Computed values

At the r²SCAN+rVV10 level, Sr+Ge co-substituted GaN in the zinc blende structure (cation site fractions: Sr 16.7%, Ge 16.7%) (stress-free, one quasi-random Ga32Sr8Ge8N48 cell) shows an effective coordination number of nitrogen of 3.4 and a mean bond distance of N to its bonded neighbours of 1.948 angstrom.
According to harmonic transition-state theory on rev-vdW-DF2, the dissociation of adsorbed Al(CH₃CH(CH₂)CH₃)2Cl into adsorbed Al(CH₃CH(CH₂)CH₃)2 and Cl on Al-terminated NiAl(100) (remark: this method missed its lab check on barriers) has a 200 °C forward rate constant, log10(k/s⁻¹) of 10.5, a 300 °C forward rate constant, log10(k/s⁻¹) of 11.0, a 400 °C forward rate constant, log10(k/s⁻¹) of 11.3, a log₁₀(k_−1/s⁻¹), reverse step, per site with θ = 1 for each reacting adsorbate, T = 300 °C of 9.1 and a base-10 logarithm of the reactive sticking coefficient at 300 °C of 0.0.
According to LAK on r²SCAN geometries, an O atom (bonded to 3 In; to 4 In without the defect; 2.84 Å from the defect) at an O vacancy with one H 3.8 Å away (charge -1; as H on metal; the missing O was bonded to 3 In; the metals nearest to the vacant site are In at 1.8 Å, In at 1.9 Å, In at 2.2 Å, In at 3.5 Å and In at 3.5 Å) in amorphous In2O3 (remark: such values missed their lab check; a learned potential made the glass; it may ionize in a larger cell; metals trap two of the electrons, and in HSE06 such forms are almost never as stable as charge +1) has an electric quadrupole coupling constant C_Q of the O-17 nucleus of 4.59 MHz.
According to r²SCAN+rVV10, one Ne atom in amorphous-phase Al₂SiO₅ (at one cell's lowest site, centred 2.95 Å from the nearest atom of the undisturbed glass, closest contact Ne to O 2.98 Å, at rest) (remark: a learned potential made the glass; bonds of the glass change) has a harmonic vibrational frequency of the guest's highest mode with the glass atoms frozen of 70 1/cm, a 2nd highest harmonic eigenfrequency of the guest with the glass immobilised of 50 1/cm and a harmonic wavenumber ν̃ of the 3rd highest guest mode in a rigid glass matrix of 40 1/cm.
At the LC-ωPBE-D3(BJ)/SMD//B3LYP-D4 level, the aqueous cleavage of the Si-O bond of Si(CH2OH)(OH)2-OSiH3 (a cluster model of a low-k film or a silane's monolayer) by HF with H3O⁺ (3 further explicit waters, etchant at 1 mol/L, its parts already together, associative path) (remark: this method missed its lab check) shows a ΔG_RC relative to isolated reactants (T = 25 °C) of 14.5 kJ/mol, a first transition-state free energy with respect to infinitely separated reactants (silicon–fluorine bond formation and hydrogen transfer, 25 °C) of 49.7 kJ/mol, a ΔG(INT1, adduct) at 25 °C relative to separated reactants of 43.5 kJ/mol, a relative free energy at 25 °C of the adduct formed as the second intermediate, with the sum of the isolated reactants set to zero of 29.9 kJ/mol and a Gibbs free energy change from the separated reactants to the product complex at 25 °C of 15.0 kJ/mol.
According to RPBE//r²SCAN+rVV10, TiO₂-terminated tetragonal SrTiO₃ (001), bare before modification, with 0.8 O/nm² substituted by 2 Cl each (1.21 nm² cell) has an E_vac(modified) − E_vac(unmodified), each relative to the potential deep in the slab of 0.81 eV.
At the DFT (r2SCAN) level, a Si dangling bond (backed by three Si, a centre of the Pb family) near the interface of SiO₂ on (001)-oriented Si (0.9 Å into the Si from interface 1, total charge 0, reaction: Si• + H2 → Si-H + H) (remark: one path at one site in one model; the released atom ends up bonded, not free; the products have a lower arrangement; only H's modes are counted; the same calculation in HSE06 missed its lab check) shows a ZPE correction to the forward barrier (H) of -0.108 eV, a ZPE correction to the forward barrier (D) of -0.076 eV, a zero-point energy correction to the reverse barrier for hydrogen of -0.173 eV, a zero-point correction to the reverse barrier with deuterium of -0.122 eV, a zero-point energy correction to the reaction energy, with hydrogen of 0.065 eV and a zero-point energy correction to the reaction energy, with deuterium of 0.046 eV.
According to binary-encounter-Bethe (BEB) theory on G0W0 levels//ωB97X-D3(BJ), gaseous TiCp(NH2) (name: amido(cyclopentadienyl)titanium) (remark: not checked against measurements) has a total cross section for ionization by electron impact at 8 eV of 0.309 Å², a total cross section for ionization by electron impact at 10 eV of 1.17 Å², a total cross section for ionization by electron impact at 12 eV of 2.47 Å², a total cross section for ionization by electron impact at 15 eV of 4.78 Å², a total cross section for ionization by electron impact at 20 eV of 8.87 Å² and a total cross section for ionization by electron impact at 30 eV of 14.5 Å².
At the ωB97M-V/C-PCM//B3LYP-D4 level, the aqueous cleavage of the Ge-O bond of GeH(SiH3)2-OH (a cluster model of SiGe) by H3PO4 (3 further explicit waters, etchant at 1 mol/L, associative path) (remark: this method missed its lab check) shows a free energy of activation ΔG_act (25 °C, max. rise from reactants or any prior minimum) of 45.3 kJ/mol and a common logarithm of the transition-state theory (TST) rate per bond per second in 1 molar etchant at 25 °C of 4.9.
At the LAK ΔSCF on r²SCAN geometries level, an In atom (neighbours O at 2.03, 2.09 and 2.10 Å; H at 1.72 Å; nearest metal In at 3.16 Å; 1.72 Å from the defect) at an O vacancy holding two H (charge 0; as two H on metals; the missing O was bonded to 2 In and 1 Ga; nearest metals Ga at 1.8 Å, In at 2.1 Å, In at 2.5 Å, Ga at 3.0 Å and Zn at 3.0 Å) in amorphous InGaZnO_x (In/Ga/Zn molar ratio 2/3/1) (remark: not checked against measurements; a learned potential made the glass) shows an In 3d BE shift vs. mean In BE of the defect-free film of 0.18 eV.
According to binary-encounter-Bethe (BEB) theory on G0W0 levels//ωB97X-D3(BJ), gaseous Sb(SiH3)2 (name: bis(silyl)antimony) (remark: not checked against measurements) has a total cross section for ionization by electron impact at 10 eV of 0.452 Å², a total cross section for ionization by electron impact at 12 eV of 1.70 Å², a total cross section for ionization by electron impact at 15 eV of 4.25 Å², a total cross section for ionization by electron impact at 20 eV of 8.20 Å², a total cross section for ionization by electron impact at 30 eV of 12.8 Å² and a total cross section for ionization by electron impact at 50 eV of 15.0 Å².
At the optB86b-vdW level, a parallel bilayer of CdI2-type ZnCl2 on GaS in AbbA BcA stacking (sites lettered from the bottom, anions in capitals, strained to a common lattice) (remark: not checked against measurements) shows an absolute VBM position (referenced to the vacuum above) of -6.342 eV and a conduction band minimum relative to the top vacuum level of -3.838 eV.
At the LAK on r²SCAN geometries level, an O atom (bonded to 2 In and 2 Zn; 3.68 Å from the defect) at an O vacancy with one H 3.5 Å away (charge -1; as H on metal; the missing O was bonded to 3 In and 1 Zn; the metals nearest to the vacant site are Zn at 1.5 Å, Zn at 1.7 Å, Zn at 1.8 Å, Zn at 2.4 Å and Zn at 3.2 Å) in InGaZnO₄ with an amorphous structure (remark: such values missed their lab check; a learned potential made the glass; metals trap two of the electrons, and in HSE06 such forms are almost never as stable as charge +1; includes a lasting rearrangement of the glass) shows an electric quadrupole coupling constant C_Q of the O-17 nucleus of 2.58 MHz.
According to rev-vdW-DF2//r²SCAN+rVV10, the ligand transfer F* + Al(C2H5)3 → C2H5* + AlF(C2H5)2, which hands C2H5 to a top Si atom (originally bonded to 3 O and 1 F) on α-cristobalite SiO2(101) with 4.9 F per nm² (1.63 nm² cell) (remark: not checked against measurements) has an E_ads of the reactant prior to reaction (more negative = stronger binding) of -0.54 eV, a ΔE_r from isolated reactants to desorbed products of -0.91 eV, a ΔE from separated reactants to adsorbed products, prior to desorption of -1.27 eV and an energy change on desorption of the gaseous product of 0.36 eV.
According to RPBE//r²SCAN+rVV10, the reaction H2S → SH* + H* (dissociative adsorption) on bare (001) surface of monoclinic WO₃ (1.08 nm² cell) (remark: not checked against measurements) has an adsorption energy before reaction, E(adsorbed) − E(separated) of -0.10 eV and an energy of reaction, from isolated reactants to product of 1.04 eV.
At the DFT (r2SCAN) level, Br migration by the interstitial mechanism in Ni3Si (space group Pm-3m) (at rest Br takes a site of Si and pushes that atom out, at the highest saddle for diffusion in three dimensions, Br next to 6 Ni and 1 Si, host Ni displaced off the lattice sites) shows an energy quantum of the softest of the three localised bromine vibrations with the host held fixed of 20 meV, a second-lowest of the three local vibrational mode energies of Br (host atoms fixed) of 32 meV and an energy of the highest of the three local vibrational modes of Br in a frozen host lattice of 41 meV.
According to rev-vdW-DF2, CH₂CC* on Al-terminated D0₂₃ (tI16) ZrAl₃(110) has a shortest C–Al bond length between adsorbate and surface of 1.97 angstrom, a shortest C–Zr bond length between adsorbate and surface of 2.40 angstrom, a maximum C-C bond length within the adsorbate of 1.40 angstrom and a C–H bond length in the adsorbate of 1.10 angstrom.
At the DFT (r2SCAN) level, the V_O+H complex in a-SnZnO with Sn:Zn = 2:1 (mean over sites, Fermi level at the conduction band minimum, against ½O2 and ½H2) (remark: a learned potential made the glass; not checked against measurements) shows a formation energy at charge +1 of 2.71 eV.
According to PBE0-D3(BJ) on r²SCAN+rVV10 geometries, one He atom in amorphous-phase Hf₂Si₂O₅N₂ (at one cell's lowest site, centred 2.97 Å from the nearest atom of the undisturbed glass, closest contact He to O 2.98 Å) (remark: not checked against measurements; a learned potential made the glass) has a solution energy (relative to the free gas, negative if bound) of -0.06 eV.
According to rev-vdW-DF2//r²SCAN+rVV10, the ligand transfer O* + MoF6 → O-MoF5* + F*, which hands F to a top Ti atom (originally bonded to 5 O) on (110) face of rutile TiO₂ without adsorbates (1.15 nm² cell) (remark: not checked against measurements; its electronic state is in doubt; sensitive to the slab's thickness) has an E_ads of the reactant prior to reaction (more negative = stronger binding) of -0.57 eV.
According to DFT (r2SCAN), the point defect Ir_B in B₂Zr (space group P6/mmm, hexagonal) (remark: not checked against measurements; may not be converged with the cell's size) has a dissolution energy of Ir with elemental bulk Ir and B as reference states of 4.36 eV.
At the rev-vdW-DF2 level, an adlayer of IrCp on Ir(100) (1.86 nm² cell) (remark: not checked against measurements) shows an average formation energy per adsorbate with respect to solid Ir, CH₄ gas and H₂ gas, 0.5 adsorbates/nm² of 3.85 eV, an average formation energy per adsorbate with respect to solid Ir, CH₄ gas and H₂ gas, 1.1 adsorbates/nm² of 3.92 eV, an average formation energy per adsorbate with respect to solid Ir, CH₄ gas and H₂ gas, 1.6 adsorbates/nm² of 3.97 eV, an average formation energy per adsorbate with respect to solid Ir, CH₄ gas and H₂ gas, 2.1 adsorbates/nm² of 4.01 eV, an average formation energy per adsorbate with respect to solid Ir, CH₄ gas and H₂ gas, 2.7 adsorbates/nm² of 4.06 eV and an average formation energy per adsorbate with respect to solid Ir, CH₄ gas and H₂ gas, 3.2 adsorbates/nm² of 4.33 eV.
According to harmonic transition-state theory on r²SCAN+rVV10//rev-vdW-DF2, the reaction Al(C₂H₅)₃* → Al(C₂H₅)₂* + C₂H₅* on Al-terminated Al₃Ta(110) precovered with 5.0 C₂H₅ per nm² (1.4 nm² cell) (remark: the same calculation in rev-vdW-DF2 missed its lab check on clean surfaces' barriers; it may split as it lands; the layer rearranges into a higher form than its reference, and a lower one may exist; no saddle, and the path may rise further; may be too fast, as any rise to the separated fragments isn't counted) has a 200 °C forward rate constant, log10(k/s⁻¹) of -8.8, a 300 °C forward rate constant, log10(k/s⁻¹) of -5.8 and a 400 °C forward rate constant, log10(k/s⁻¹) of -3.7.
At the r²SCAN+rVV10 level, the etch step (*Si)2(*SiI)SiI + Br(g) → (*Si)2SiIBr + *SiI• (Br• breaking the Si-Si dimer bond) on Si(100)-(2×1), with one I on each dimer atom (1.18 nm² cell) (remark: includes the strain of a crowded layer) shows a zero-point correction to the activation barrier from the adsorbed state of 0.00 eV.
According to DFT-PBEsol, hafnium atoms randomly occupying rhodium lattice sites in Rh (space group Fm3̄m, cubic) (2.9 per 100 lattice sites) has an electronic density of states at the Fermi energy, N(E_F) of 1.2 states/(eV atom).
At the harmonic transition-state theory on r²SCAN+rVV10//rev-vdW-DF2 level, the reaction Ru(EtCp)(dmpd)* → Ru(CH3C(CH2)CHC(CH2)CH2)(EtCp)* + H* on Ru(10-15) precovered with 11.8 H per nm² (1.69 nm² cell, dmpd: 2,4-dimethylpentadienyl) (remark: the same calculation in rev-vdW-DF2 missed its lab check on clean surfaces' barriers; may be too fast, as any rise to the separated fragments isn't counted) shows a 200 °C forward rate constant, log10(k/s⁻¹) of 7.7, a 300 °C forward rate constant, log10(k/s⁻¹) of 8.7, a 400 °C forward rate constant, log10(k/s⁻¹) of 9.3 and a common logarithm of the reaction probability per surface collision from the gas phase at 300 °C, layer blocking not included of 0.0.
At the LAK ΔSCF on r²SCAN geometries level, the O atom (of those within 4 Å) whose 1s level changes most at an O vacancy holding one H (charge +1) in amorphous indium zinc oxide with an atomic In:Zn ratio of 5:1 (remark: not checked against measurements; a learned potential made the glass; some sites include a lasting rearrangement of the glass) shows a 1-standard-deviation spread of the O 1s XPS chemical shift over 21 sites of 0.30 eV.
According to DD-PBE0 on HSE06 geometries, the Mg_Zr–N_O center in monoclinic O₂Zr (space group P2₁/c, monoclinic) (charge +2, spin 1/2, on the O site with 3 Zr at a mean 2.09 Å, about C1 symmetry, nucleus: Zr with 7 O at 2.05 to 2.29 Å, 3.09 Å from the atom with the most spin) (remark: the isotropic part lacks core polarization) has a ⁹¹Zr dipolar hyperfine term T (A∥ = a_iso + 2T) of -3.10 MHz.
At the hybrid DFT (HSE06) level, the B_Mg–Li_Mg center in MgO (charge +1, spin 1/2, about Cs symmetry, nucleus: B with 3 O at 1.39 to 1.42 Å, 2 Mg at 2.41 Å and 1 Li at 2.44 Å, part of the defect, 2.79 Å from the atom with the most spin) (remark: HSE06, which gave the structure, may spread the hole too far; in a test radical the isotropic part was over 25% off the all-electron value) shows an isotropic component of the boron-11 hyperfine interaction of -0.10 MHz and a ¹¹B anisotropic hyperfine constant b (A∥ = a + 2b) of 0.89 MHz.
At the r²SCAN+rVV10 level, the reaction Si-O + H2S → Si-SH + H-O of one molecule with one Si-O bond in phosphosilicate glass (PSG) with P:Si = 1:8 (Si₃₂P₄O₇₄ model) (at one 1.61 Å bond picked as typical, with the attacked Si bonded to 4 O, and the leaving O to 2 Si at an angle of 158° to the bond) (remark: this method missed its lab check on reaction energies; the glass is a bond-switching model) shows a reaction energy ΔE referenced to the isolated molecule and the bare glass, negative if favorable of 0.93 eV.
According to r²SCAN+rVV10//rev-vdW-DF2, Si₃H₈* + Br* → SiH₃SiH₂SiH₂* + HBr* on Si-terminated Mo₃Si(110) with a Br precoverage of 7.4 per nm² (1.35 nm² cell) (remark: the same calculation in rev-vdW-DF2 missed its lab check on clean surfaces' barriers; the barrier may be too high, as the path starts above the reactants' lowest state; the layer rearranges into a higher form than its reference, and a lower one may exist) has an E_a,rev (from separately adsorbed products) of 1.97 eV.
At the BEEF-vdW on rescaled rev-vdW-DF2 geometries level, Si-terminated tetragonal WSi₂(112) with subsurface interstitial F (the most weakly bound atom of an adsorbed layer of 4.8 F atoms/nm² (4 per cell), with the others left on the surface, most stable site up to 2.15 Å deep) (remark: the same calculation in rev-vdW-DF2 missed its lab check on pure metals; a host atom moved far off its site) shows an energy relative to adsorbed F of 4.21 eV.